Relaxed structures from a DFT study of a Si vacancy near the interface of HfO2/SiO2 on Si(110)

They can include metastable forms and reference structures, such as a clean host or a free molecule. Learned potentials proposed many of the starting structures, and made any amorphous part.

A periodic cell (H4Hf34O130Si121), relaxed in r2SCAN:
289
Lattice="10.8885 0 0 0 11.549 0 -0.6497 0.8591 35.8661" pbc="T T T"
Si 2.42 5.853 0.214
Si 8.042 6.003 0.342
Si 6.738 7.984 0.336
Si 2.568 9.865 0.297
Si 6.783 3.964 0.416
Si 1.194 7.911 0.358
Si 7.931 10.048 0.404
Si 2.61 2.136 0.526
Si 6.521 0.388 0.581
Si 8.132 2.055 0.592
Si 1.127 3.941 0.594
Si 1.261 0.222 0.662
Si 3.95 5.966 2.139
Si 5.374 4.065 2.342
Si 9.361 5.984 2.338
Si 5.327 7.916 2.257
Si 10.752 7.921 2.34
Si 3.904 9.808 2.285
Si 9.362 9.866 2.343
Si 3.946 2.178 2.443
Si 5.204 0.21 2.46
Si 9.466 2.099 2.498
Si 10.724 4.06 2.512
Si 10.807 0.176 2.591
Si 2.628 5.991 4.184
Si 6.642 7.907 4.237
Si 6.66 0.188 4.308
Si 8.017 2.113 4.341
Si 2.567 2.154 4.348
Si 6.683 4.066 4.3
Si 8.024 5.999 4.275
Si 1.22 7.897 4.272
Si 2.592 9.806 4.276
Si 8.028 9.822 4.29
Si 1.238 4.092 4.377
Si 1.264 0.189 4.495
Si 5.31 0.201 6.227
Si 3.948 2.127 6.24
Si 5.319 4.048 6.22
Si 3.957 5.984 6.172
Si 9.385 5.992 6.197
Si 5.315 7.915 6.183
Si 10.759 7.904 6.208
Si 3.946 9.829 6.215
Si 9.392 9.829 6.237
Si 9.401 2.116 6.27
Si 10.741 4.065 6.285
Si 10.77 0.193 6.432
Si 6.676 0.201 8.144
Si 6.696 4.033 8.139
Si 2.567 5.967 8.109
Si 8.014 5.984 8.102
Si 1.233 7.918 8.126
Si 6.673 7.922 8.104
Si 2.578 2.111 8.159
Si 8.081 2.097 8.218
Si 1.219 4.038 8.206
Si 8.067 9.846 8.189
Si 2.571 9.851 8.153
Si 1.205 0.208 8.454
Si 5.304 4.032 10.029
Si 9.428 6.009 9.962
Si -0.147 7.949 10.025
Si 5.247 7.862 9.975
Si 5.28 11.754 10.035
Si 3.908 2.138 10.079
Si -0.161 4.07 10.139
Si 3.908 5.928 10.051
Si 3.932 9.825 10.075
Si 9.445 9.928 10.147
Si 9.465 2.086 10.173
Si 0.03 11.789 10.705
Si 2.273 1.999 11.774
Si 6.806 4.054 11.827
Si 8.09 5.982 11.84
Si 6.692 7.851 11.778
Si 1.245 7.866 11.906
Si 6.639 11.759 11.936
Si 8.025 2.09 12.012
Si 2.559 5.906 12.017
Si 2.582 9.783 12.004
Si 7.982 9.791 11.985
Si 1.06 4.006 12.151
Si 10.637 11.69 13.304
Si 3.708 2.306 13.529
Si 5.307 4.045 13.525
Si 5.109 0.448 13.682
Si 5.409 7.931 13.68
Si 9.294 5.949 13.826
Si 4.032 5.987 13.837
Si -0.085 7.746 13.794
Si 9.472 9.655 13.81
Si 4.116 9.892 13.777
Si 9.185 1.88 14.05
Si 10.471 3.939 14.139
O 1.126 0.369 14.285
H 8.328 6.152 14.944
O 6.424 8.293 14.912
H 5.75 0.806 14.953
O 3.164 2.763 15.065
O 5.548 3.867 15.188
O 0.813 7.764 15.206
O 3.458 5.443 15.313
O 8.79 9.348 15.299
O 8.263 1.432 15.369
O 3.934 9.473 15.377
O 0.267 4.194 15.646
Si 4.018 3.967 15.82
Si 7.292 9.217 15.91
Si 1.242 11.608 15.875
O 0.428 10.223 16.085
O 6.827 10.77 16.058
Si 0.846 8.719 16.501
O 2.731 11.398 16.486
Si 7.611 0.555 16.589
O 0.585 1.183 16.803
Si 3.399 9.951 16.811
Si -0.11 4.459 17.184
O 2.298 8.821 17.209
O 7.161 8.491 17.333
O 3.979 3.842 17.407
O 9.429 5.352 17.361
O 6.538 1.4 17.493
O -0.18 8.23 17.625
O 8.783 11.609 17.599
O 10.458 3.106 18.005
O 1.087 5.232 17.963
O 4.417 10.044 18.067
Si 0.532 1.843 18.268
O 7.051 5.877 18.61
Si 8.641 5.744 18.695
O 1.957 2.247 18.953
Si 6.503 1.8 19.074
O 8.979 7.321 19.144
Hf 6.84 7.927 19.162
Si 10.452 8.048 19.188
O 7.29 3.169 19.311
Hf 3.627 3.699 19.331
O -0.058 0.903 19.496
Hf 9.109 11.132 19.468
Si 1.261 5.578 19.56
O 4.76 7.957 19.613
Si 4.192 9.532 19.613
O 4.994 2.051 19.721
O 2.847 5.601 19.817
O 7.255 0.617 19.94
O 0.613 7.04 19.872
O 7.695 9.619 19.852
O 10.348 9.45 19.987
O 8.98 4.978 20.083
O 2.7 9.812 20.123
O 0.573 4.428 20.454
O 5.006 4.765 20.478
Hf 6.981 4.541 20.711
O 5.206 10.178 20.693
Hf 1.597 1.426 21.026
O 6.672 6.712 20.988
O 2.965 2.939 21.105
Hf 4.459 6.638 21.373
O 9.02 11.309 21.512
Hf 6.896 10.768 21.571
O 3.164 12.022 21.767
Hf 10.088 4.677 21.909
Hf 4.572 2.101 21.958
O 6.377 3.054 22.044
O 3.062 7.959 21.993
O 0.703 11.189 21.969
O 9.532 7.426 22.069
Hf 2.47 9.988 22.132
Hf 9.973 9.425 22.211
O 8.059 5.026 22.521
O 7.775 9.202 22.55
O 5.651 12.012 22.614
O 9.442 2.882 22.661
O 1.009 2.14 22.791
O 3.402 5.576 22.774
Hf 7.714 7.121 22.797
O 0.925 8.775 22.942
O 0.516 5.547 22.992
O 5.586 7.41 23.077
Hf 10.126 0.879 23.217
Hf 1.774 6.979 23.448
O 3.749 2.889 23.696
Hf 7.572 2.923 23.736
O 3.782 10.017 23.742
O 8.231 0.996 23.894
O 9.76 10.486 23.873
O 5.978 4.692 24.434
Hf 4.012 4.834 24.515
Hf 4.878 8.492 24.61
O 6.289 10.126 24.619
Hf 4.974 11.682 24.567
Hf 1.897 2.288 24.719
O 8.327 6.763 24.746
O 6.043 1.886 24.791
O 3.327 7.115 24.822
O 0.183 1.139 24.997
O 3.13 0.776 25.245
O 2.077 4.271 25.253
O 0.675 6.811 25.364
Hf 8.277 10.547 25.414
O 7.958 3.532 25.635
Hf 7.151 5.456 26.007
O 5.858 7.087 25.991
O 9.736 9.25 26.017
Hf 9.794 7.362 26.125
O 8.869 12.04 26.49
O 3.891 5.409 26.641
O 4.5 9.235 26.592
O 5.268 11.809 26.63
Hf 6.453 2.349 26.738
Hf 1.751 5.668 26.792
O 1.591 2.05 26.876
O 7.366 9.824 27.069
Hf -0.108 12.068 27.053
O 4.408 2.564 27.193
O 8.58 6.146 27.325
Hf 3.251 0.801 27.405
O 6.231 4.283 27.396
O 1.735 10.839 27.375
Hf 4.45 7.335 27.456
O 0.142 4.677 27.57
O 2.437 7.54 27.606
Hf 5.717 10.201 27.911
O -0.143 7.437 27.997
Hf 1.116 9.046 28.278
Hf 4.401 4.178 28.428
O 6.826 1.665 28.526
O -0.432 1.758 28.489
O 2.462 4.552 28.467
O -0.494 10.467 28.505
Hf 1.034 3.048 28.703
O 5.34 8.503 28.936
Hf 9.769 5.684 28.983
O 4.9 6.059 29.028
O 4.291 11.437 29.01
O 2.629 1.833 29.259
O 8.259 4.618 29.727
O 8.041 11.302 29.662
Si 9.507 10.649 29.862
Si 7.312 1.167 29.973
O 0.201 4.352 30.136
O 1.733 8.972 30.09
O 4.666 3.295 30.337
O 9.207 9.181 30.367
Hf 4.099 1.138 30.591
Hf 5.352 7.222 30.64
O 8.343 2.191 30.656
O 9.736 6.744 30.658
O 6.025 0.916 30.912
O -0.492 11.49 30.913
Si 8.175 3.748 31.081
O 7.218 7.545 31.052
Si 8.781 7.901 31.23
O 3.989 8.405 31.383
Si 2.394 8.498 31.511
O 0.429 2.321 31.64
Si 0.059 3.908 31.709
Si 5.186 4.05 31.735
O 4.82 5.598 31.715
O 6.788 3.912 31.884
O 1.795 7.052 31.932
O 9.395 4.097 32.115
O 3.294 11.788 32.141
Si -0.219 0.913 32.16
O 1.113 4.662 32.673
O 1.999 9.526 32.685
O 8.992 8.319 32.782
O 4.441 3.122 32.862
O 9.311 1.15 33
O 0.868 11.806 33.143
Si 1.296 6.198 33.201
Si 2.286 11.041 33.167
O -0.175 6.617 33.694
Si 9.591 7.679 34.118
Si 4.38 3.069 34.493
O 2.281 6.407 34.496
Si 8.988 1.161 34.576
O 2.753 10.955 34.732
O 8.437 6.894 34.935
O 8.19 11.339 34.948
O 5.068 1.701 35.049
O 8.176 2.508 34.993
O 2.837 3.069 34.982
O 5.142 4.416 35.007
O -0.61 8.834 35.026
H 5.182 8.822 35.013
O -0.503 1.23 35.348
H -0.473 4.623 35.326

A periodic cell (H4Hf34O130Si121, charge +1, net moment 1 μB), relaxed in r2SCAN:
289
Lattice="10.8885 0 0 0 11.549 0 -0.6497 0.8591 35.8661" pbc="T T T"
Si 2.391 5.844 0.196
Si 8.011 5.997 0.314
Si 1.169 7.904 0.344
Si 6.701 7.975 0.314
Si 2.544 9.857 0.284
Si 6.754 3.956 0.396
Si 7.892 10.037 0.383
Si 2.574 2.126 0.507
Si 6.487 0.379 0.564
Si 8.099 2.044 0.573
Si 1.094 3.934 0.574
Si 1.233 0.207 0.664
Si 3.92 5.955 2.119
Si 5.295 7.907 2.238
Si 5.342 4.054 2.323
Si 9.324 5.978 2.315
Si 10.72 7.912 2.321
Si 3.874 9.801 2.273
Si 9.331 9.858 2.32
Si 5.171 0.202 2.445
Si 3.912 2.167 2.426
Si 9.436 2.087 2.477
Si 10.686 4.051 2.489
Si 10.774 0.165 2.6
Si 2.589 5.977 4.151
Si 1.188 7.888 4.249
Si 6.607 7.903 4.218
Si 6.629 0.18 4.29
Si 2.529 2.143 4.331
Si 7.988 2.102 4.316
Si 1.202 4.081 4.348
Si 6.652 4.054 4.277
Si 7.989 5.991 4.255
Si 2.555 9.798 4.259
Si 7.999 9.814 4.266
Si 1.229 0.179 4.513
Si 3.913 5.971 6.134
Si 5.272 0.191 6.204
Si 3.908 2.113 6.22
Si 9.377 2.114 6.241
Si 5.278 4.036 6.186
Si 9.363 5.983 6.167
Si 5.258 7.896 6.152
Si 10.738 7.891 6.186
Si 3.899 9.83 6.197
Si 9.365 9.813 6.214
Si 10.719 4.058 6.262
Si 10.728 0.183 6.47
Si 6.653 4.045 8.097
Si 2.57 5.96 8.092
Si 7.992 5.971 8.064
Si 1.222 7.904 8.097
Si 6.611 7.881 8.06
Si 7.985 9.802 8.116
Si 6.631 11.736 8.121
Si 2.559 2.115 8.164
Si 8.022 2.091 8.155
Si 1.205 4.047 8.177
Si 2.556 9.835 8.163
Si 1.183 0.212 8.525
Si 9.385 5.994 9.937
Si 5.321 4.034 10.018
Si 3.907 5.924 10.043
Si -0.136 7.898 9.998
Si 5.253 7.851 9.968
Si 9.324 9.769 10.043
Si 5.262 11.743 10.026
Si 3.925 2.155 10.055
Si 9.369 2.183 10.086
Si -0.153 4.067 10.117
Si 3.932 9.799 10.062
Si 0.987 11.757 11.253
Si 2.311 2.128 11.777
Si 6.847 4.028 11.801
Si 8.095 5.979 11.846
Si 6.692 7.849 11.782
Si 1.243 7.86 11.886
Si 2.451 9.875 11.9
Si 6.63 11.742 11.92
Si 8.075 2.023 12.008
Si 2.558 5.929 12.002
Si 8.003 9.801 11.973
Si 1.04 4.071 12.153
Si -0.161 11.712 13.443
Si 5.328 4.021 13.505
Si 3.743 2.28 13.566
Si 5.092 0.402 13.66
Si 5.368 7.985 13.665
Si 4.019 9.894 13.717
Si 4.068 5.986 13.814
Si 9.283 5.979 13.845
Si -0.072 7.758 13.793
Si 9.497 9.67 13.809
Si 9.228 1.897 14.075
Si 10.461 3.979 14.165
O 1.201 0.361 14.417
H 8.295 6.203 14.938
O 6.37 8.391 14.892
H 5.718 0.691 14.954
O 3.201 2.746 15.086
O 5.575 3.855 15.165
O 0.833 7.775 15.194
O 3.492 5.426 15.277
O 8.772 9.371 15.266
O 3.827 9.537 15.328
O 8.274 1.433 15.352
O 0.275 4.213 15.655
Si 4.055 3.963 15.829
Si 7.284 9.244 15.915
Si 1.267 11.593 16.01
O 6.846 10.799 16.095
O 0.445 10.205 16.156
Si 0.873 8.687 16.525
Si 7.64 0.581 16.613
O 2.736 11.391 16.651
Si 3.412 9.924 16.834
O 0.57 1.188 16.864
Si -0.107 4.483 17.199
O 2.333 8.765 17.215
O 7.179 8.474 17.309
O 4.017 3.86 17.41
O 9.428 5.371 17.352
O 6.567 1.438 17.494
O -0.154 8.174 17.63
O 8.825 11.647 17.602
O 10.453 3.132 18.014
O 1.091 5.255 17.968
O 4.473 9.976 18.05
Si 0.528 1.88 18.316
O 7.059 5.888 18.606
Si 8.648 5.753 18.699
O 1.964 2.282 18.967
Si 6.524 1.819 19.085
O 8.987 7.329 19.15
Hf 6.854 7.934 19.163
Si 10.466 8.041 19.202
O 7.315 3.184 19.321
Hf 3.652 3.712 19.347
O -0.055 0.943 19.54
Hf 9.128 11.141 19.479
Si 1.273 5.578 19.572
O 4.777 7.94 19.626
Si 4.218 9.515 19.615
O 5.014 2.063 19.724
O 2.859 5.599 19.816
O 7.715 9.631 19.829
O 7.272 0.625 19.936
O 0.621 7.036 19.897
O 10.372 9.459 19.973
O 8.998 4.989 20.082
O 2.728 9.82 20.112
O 0.587 4.419 20.455
O 5.026 4.779 20.489
Hf 7 4.553 20.724
O 5.234 10.171 20.684
Hf 1.615 1.443 21.047
O 6.702 6.726 20.986
O 2.992 2.951 21.115
Hf 4.485 6.647 21.396
O 9.036 11.314 21.512
Hf 6.912 10.776 21.573
O 3.183 12.03 21.773
Hf 10.106 4.677 21.915
Hf 4.592 2.108 21.978
O 6.396 3.06 22.048
O 3.082 7.968 21.993
O 0.723 11.197 21.974
O 9.556 7.441 22.074
Hf 2.494 9.995 22.131
Hf 9.997 9.436 22.215
O 8.08 5.036 22.526
O 7.789 9.21 22.537
O 5.669 12.012 22.617
O 9.458 2.886 22.667
O 1.026 2.151 22.806
O 3.414 5.583 22.782
Hf 7.738 7.134 22.799
O 0.949 8.787 22.943
O 0.534 5.552 22.99
O 5.607 7.413 23.081
Hf 10.141 0.886 23.228
Hf 1.788 6.987 23.452
O 3.762 2.894 23.707
Hf 7.588 2.926 23.744
O 3.803 10.022 23.741
O 8.247 1 23.899
O 9.769 10.487 23.875
O 5.988 4.698 24.434
Hf 4.022 4.841 24.526
Hf 4.895 8.496 24.616
O 6.31 10.127 24.623
Hf 4.994 11.682 24.577
Hf 1.913 2.29 24.734
O 8.338 6.781 24.75
O 6.055 1.89 24.789
O 3.341 7.125 24.823
O 0.196 1.138 25.005
O 3.148 0.774 25.253
O 2.086 4.274 25.262
O 0.684 6.816 25.364
Hf 8.294 10.545 25.426
O 7.97 3.537 25.639
Hf 7.162 5.463 26.006
O 5.865 7.09 25.995
O 9.771 9.264 26.031
Hf 9.807 7.373 26.128
O 8.873 12.043 26.5
O 3.894 5.418 26.645
O 4.517 9.243 26.596
O 5.297 11.814 26.639
Hf 6.462 2.354 26.74
Hf 1.753 5.674 26.8
O 1.601 2.047 26.881
O 7.384 9.804 27.072
Hf -0.099 12.065 27.059
O 4.413 2.567 27.189
O 8.59 6.151 27.325
Hf 3.264 0.799 27.409
O 6.234 4.292 27.39
O 1.743 10.841 27.381
Hf 4.458 7.341 27.46
O 0.146 4.671 27.572
O 2.446 7.548 27.609
Hf 5.739 10.2 27.918
O -0.127 7.426 27.997
Hf 1.121 9.049 28.277
Hf 4.406 4.181 28.423
O 6.824 1.698 28.539
O -0.421 1.752 28.498
O 2.467 4.555 28.471
O -0.491 10.465 28.511
Hf 1.041 3.048 28.701
O 5.347 8.506 28.946
Hf 9.772 5.679 28.979
O 4.902 6.061 29.032
O 4.304 11.437 29.014
O 2.636 1.83 29.262
O 8.034 11.313 29.643
O 8.258 4.62 29.732
Si 9.493 10.647 29.854
Si 7.31 1.178 29.977
O 0.201 4.343 30.139
O 1.728 8.978 30.095
O 4.669 3.293 30.332
O 9.167 9.18 30.351
Hf 4.102 1.136 30.592
Hf 5.345 7.22 30.643
O 8.346 2.192 30.669
O 9.742 6.748 30.653
O 6.027 0.919 30.922
O -0.51 11.475 30.923
Si 8.171 3.751 31.085
O 7.212 7.519 31.065
Si 8.772 7.895 31.217
O 3.983 8.403 31.393
Si 2.389 8.499 31.512
O 0.42 2.313 31.652
Si 0.052 3.9 31.709
Si 5.181 4.05 31.727
O 4.808 5.596 31.72
O 6.782 3.912 31.89
O 1.782 7.054 31.932
O 9.391 4.099 32.122
O 3.283 11.792 32.146
Si -0.231 0.904 32.16
O 1.103 4.658 32.678
O 1.992 9.522 32.693
O 8.994 8.323 32.768
O 4.425 3.116 32.85
O 9.3 1.143 33.003
Si 1.284 6.195 33.192
Si 2.274 11.04 33.162
O 0.851 11.8 33.156
O -0.181 6.616 33.709
Si 9.575 7.677 34.104
Si 4.348 3.06 34.474
O 2.271 6.398 34.494
Si 8.954 1.146 34.566
O 2.739 10.956 34.735
O 8.413 6.893 34.918
O 8.142 11.328 34.927
O 5.032 1.693 35.041
O 8.143 2.496 34.98
O 2.805 3.058 34.971
O 5.104 4.407 35.002
H 5.137 8.817 34.998
O 10.246 8.833 35.028
H -0.511 4.612 35.31
O -0.562 1.2 35.384

A periodic cell (H4Hf34O130Si121, charge +2), relaxed in r2SCAN:
289
Lattice="10.8885 0 0 0 11.549 0 -0.6497 0.8591 35.8661" pbc="T T T"
Si 2.383 5.839 0.181
Si 8.004 5.995 0.298
Si 1.163 7.902 0.333
Si 6.689 7.97 0.295
Si 2.539 9.853 0.27
Si 6.746 3.954 0.387
Si 7.879 10.033 0.369
Si 2.563 2.123 0.493
Si 6.475 0.378 0.557
Si 8.093 2.041 0.562
Si 1.083 3.931 0.56
Si 1.226 0.201 0.651
Si 3.911 5.952 2.109
Si 5.285 7.903 2.22
Si 5.334 4.051 2.315
Si 9.315 5.975 2.304
Si 10.715 7.907 2.312
Si 3.866 9.798 2.263
Si 9.324 9.853 2.307
Si 5.161 0.199 2.44
Si 3.902 2.165 2.416
Si 9.43 2.082 2.467
Si 10.68 4.048 2.479
Si 10.768 0.159 2.588
Si 2.583 5.973 4.141
Si 7.98 5.984 4.242
Si 1.182 7.885 4.24
Si 6.6 7.898 4.196
Si 7.989 9.81 4.25
Si 6.621 0.178 4.282
Si 2.521 2.139 4.322
Si 7.981 2.098 4.304
Si 6.641 4.048 4.268
Si 1.195 4.078 4.339
Si 2.55 9.792 4.251
Si 1.225 0.175 4.497
Si 3.906 5.964 6.129
Si 5.248 7.892 6.125
Si 5.264 0.188 6.196
Si 3.895 2.106 6.214
Si 9.368 2.111 6.229
Si 5.269 4.027 6.178
Si 9.354 5.974 6.151
Si 10.729 7.878 6.176
Si 3.891 9.827 6.189
Si 9.367 9.804 6.19
Si 10.714 4.051 6.254
Si 10.719 0.179 6.447
Si 6.593 7.862 8.042
Si 6.609 0.205 8.125
Si 8.021 2.094 8.15
Si 6.643 4.04 8.089
Si 2.568 5.953 8.091
Si 7.987 5.963 8.051
Si 1.22 7.897 8.078
Si 7.948 9.813 8.069
Si 2.545 2.107 8.163
Si 1.198 4.042 8.17
Si 2.552 9.828 8.16
Si 1.167 11.744 8.495
Si 9.368 5.969 9.932
Si 5.316 4.032 10.014
Si 3.904 5.924 10.045
Si -0.106 7.859 10.007
Si 5.247 7.859 9.958
Si 5.245 11.745 10.03
Si 3.912 2.158 10.053
Si 9.36 2.188 10.087
Si -0.149 4.062 10.117
Si 9.13 9.508 10.057
Si 3.92 9.799 10.065
Si 0.995 11.758 11.289
Si 2.305 2.141 11.78
Si 6.842 4.032 11.798
Si 6.709 7.853 11.753
Si 8.098 5.977 11.853
Si 1.246 7.86 11.916
Si 2.455 9.876 11.916
Si 6.605 11.775 11.928
Si 8.078 2.035 12.016
Si 2.563 5.931 12.008
Si 7.991 9.846 12.045
Si 1.031 4.081 12.162
Si 5.328 4.025 13.506
Si -0.157 11.73 13.468
Si 3.73 2.298 13.575
Si 5.081 0.423 13.686
Si 5.39 8.007 13.665
Si 4.029 9.905 13.735
Si 4.084 6.003 13.815
Si -0.073 7.746 13.82
Si 9.27 5.979 13.861
Si 9.527 9.678 13.859
Si 9.222 1.907 14.091
Si 10.457 3.984 14.18
O 1.209 0.387 14.422
H 8.271 6.205 14.941
O 6.423 8.408 14.855
H 5.718 0.725 14.97
O 3.191 2.78 15.084
O 5.577 3.86 15.158
O 0.84 7.751 15.207
O 3.518 5.452 15.278
O 8.797 9.377 15.302
O 3.866 9.508 15.336
O 8.269 1.441 15.356
O 0.279 4.223 15.654
Si 4.061 3.982 15.841
Si 7.295 9.252 15.932
Si 1.287 11.59 16.013
O 0.477 10.191 16.116
O 6.852 10.808 16.075
Si 0.889 8.68 16.534
Si 7.643 0.583 16.627
O 2.767 11.382 16.621
Si 3.435 9.916 16.842
O 0.585 1.169 16.878
Si -0.106 4.485 17.207
O 2.351 8.761 17.212
O 9.426 5.369 17.346
O 7.157 8.472 17.308
O 4.023 3.872 17.413
O 6.565 1.437 17.498
O -0.146 8.193 17.637
O 8.832 11.64 17.598
O 10.458 3.123 17.999
O 1.09 5.261 17.966
O 4.487 9.98 18.059
Si 0.536 1.878 18.325
O 7.06 5.895 18.598
Si 8.647 5.756 18.696
O 1.971 2.284 18.967
Si 6.526 1.821 19.094
O 8.991 7.333 19.14
Hf 6.853 7.934 19.181
Si 10.468 8.045 19.211
O 7.317 3.188 19.317
Hf 3.659 3.716 19.362
O -0.054 0.945 19.544
Hf 9.129 11.141 19.488
Si 1.275 5.578 19.575
O 4.778 7.942 19.629
Si 4.225 9.518 19.628
O 5.017 2.065 19.727
O 2.86 5.599 19.814
O 7.721 9.633 19.825
O 7.276 0.626 19.937
O 0.625 7.037 19.897
O 10.377 9.463 19.978
O 9 4.992 20.077
O 2.734 9.83 20.114
O 0.586 4.415 20.448
O 5.031 4.786 20.491
Hf 7.005 4.554 20.727
O 5.245 10.17 20.692
O 6.711 6.731 20.984
Hf 1.619 1.443 21.057
O 2.997 2.955 21.119
Hf 4.49 6.653 21.41
O 9.04 11.316 21.514
Hf 6.918 10.782 21.587
O 3.188 12.034 21.782
Hf 10.109 4.676 21.916
Hf 4.595 2.112 21.992
O 6.401 3.062 22.047
O 3.085 7.973 21.994
O 0.726 11.2 21.978
O 9.563 7.446 22.072
Hf 2.498 9.998 22.14
Hf 10.005 9.439 22.223
O 8.086 5.04 22.523
O 7.794 9.211 22.537
O 5.672 12.015 22.622
O 9.461 2.887 22.669
O 1.029 2.156 22.809
O 3.417 5.584 22.784
Hf 7.748 7.136 22.803
O 0.954 8.79 22.949
O 0.539 5.553 22.986
O 5.614 7.414 23.081
Hf 10.144 0.89 23.236
Hf 1.79 6.988 23.458
O 3.765 2.899 23.712
Hf 7.591 2.927 23.748
O 3.808 10.023 23.746
O 8.248 1.001 23.897
O 9.771 10.49 23.879
O 5.994 4.699 24.433
Hf 4.028 4.848 24.532
Hf 4.903 8.497 24.622
O 6.317 10.127 24.624
Hf 4.998 11.682 24.584
Hf 1.917 2.295 24.74
O 6.058 1.892 24.791
O 8.345 6.784 24.751
O 3.348 7.125 24.823
O 0.198 1.144 25.009
O 3.153 0.777 25.256
O 2.091 4.279 25.265
O 0.689 6.818 25.363
Hf 8.298 10.545 25.433
O 7.975 3.537 25.641
Hf 7.167 5.463 26.009
O 5.87 7.09 25.996
O 9.779 9.267 26.035
Hf 9.813 7.375 26.13
O 8.875 12.046 26.503
O 3.899 5.42 26.649
O 4.524 9.244 26.598
O 5.303 11.814 26.642
Hf 6.468 2.355 26.743
Hf 1.756 5.678 26.804
O 1.606 2.049 26.884
O 7.39 9.802 27.078
Hf -0.097 12.067 27.063
O 4.418 2.567 27.189
O 8.594 6.154 27.327
Hf 3.268 0.8 27.41
O 6.238 4.293 27.39
O 1.747 10.843 27.382
Hf 4.464 7.342 27.463
O 0.149 4.671 27.574
O 2.453 7.552 27.61
Hf 5.744 10.201 27.922
O -0.118 7.424 27.998
Hf 1.127 9.051 28.274
Hf 4.409 4.182 28.421
O 6.825 1.702 28.545
O -0.415 1.75 28.505
O 2.47 4.559 28.474
O -0.487 10.464 28.512
Hf 1.046 3.05 28.699
Hf 9.776 5.679 28.977
O 4.907 6.062 29.036
O 5.348 8.509 28.951
O 4.308 11.438 29.017
O 2.642 1.833 29.263
O 8.04 11.319 29.647
O 8.261 4.624 29.736
Si 9.497 10.646 29.854
Si 7.314 1.181 29.981
O 0.203 4.341 30.142
O 1.735 8.983 30.095
O 4.675 3.294 30.33
O 9.162 9.18 30.347
Hf 4.107 1.137 30.588
Hf 5.347 7.221 30.644
O 8.35 2.195 30.675
O 9.749 6.748 30.655
O 6.032 0.922 30.927
O -0.501 11.466 30.927
Si 8.173 3.754 31.087
O 7.215 7.513 31.07
Si 8.774 7.893 31.211
O 3.986 8.404 31.402
Si 2.392 8.503 31.509
O 0.423 2.312 31.662
Si 0.052 3.899 31.709
Si 5.185 4.053 31.721
O 4.807 5.597 31.726
O 6.784 3.915 31.896
O 1.782 7.058 31.93
O 9.393 4.1 32.128
O 3.283 11.797 32.148
Si -0.226 0.901 32.158
O 1.102 4.657 32.682
O 1.99 9.522 32.695
O 4.424 3.117 32.846
O 8.997 8.323 32.765
O 9.299 1.138 32.998
Si 1.287 6.194 33.184
Si 2.273 11.042 33.156
O 0.849 11.802 33.169
O -0.17 6.621 33.725
Si 9.573 7.676 34.096
Si 4.339 3.06 34.462
O 2.277 6.394 34.491
Si 8.942 1.143 34.553
O 2.742 10.953 34.734
O 8.412 6.888 34.913
O 8.125 11.327 34.917
O 5.018 1.694 35.042
O 8.13 2.493 34.972
O 2.796 3.058 34.965
O 5.091 4.405 35.005
H 5.123 8.812 34.982
O 10.229 8.834 35.035
H -0.531 4.604 35.306
O -0.586 1.194 35.394
